Calculated properties

Q: What does r²SCAN give for neutral Vac_Pd (7-fold site) in monoclinic Ca₃Pd₇Ag₂ in C2/m (36 atoms per supercell)?
A: The density of states within about 0.4 eV of the Fermi level is 0.412 states/eV per atom.

Task: estimate the GGA-PBEsol result for neutral Rh_La in rhombohedral LaRhCuZn in R3m (32-atom simulation cell, with respect to the elemental phases).
Answer: formation energy 3.31 eV